Simulation summary

HSE06 gives interstitial tellurium in S1 Sb2 Te2 [R-3m, rhombohedral] a (0/2+) transition level above the valence band of 0.02 eV and a (0/2+) transition level below the conduction band of 0.44 eV. r2SCAN gives Ir1 K4 Rh3 S8 [R-3m, rhombohedral] an electric field gradient V_zz at Ir of 8.75 ×10²¹ V/m², an Ir quadrupolar asymmetry parameter η_Q of 0.00, an Ir quadrupolar coupling constant C_Q (absolute value) of 173 MHz and a highest zero-field quadrupole resonance frequency of the Ir nuclei of 86.3 MHz.